r2SCAN meta-GGA gives AlGaYN3 (Cc, no. 9) a hydrostatic piezoelectric coefficient dh of 1.2 pC/N, a largest shear piezoelectric strain constant of 15.0 pC/N and a maximum thickness-shear electromechanical coupling coefficient k² of 12.5 %.
r²SCAN+U predicts that Mn2CoO3 (Cmc21, no. 36) has a magnetization M of 0.00 μ_B/atom.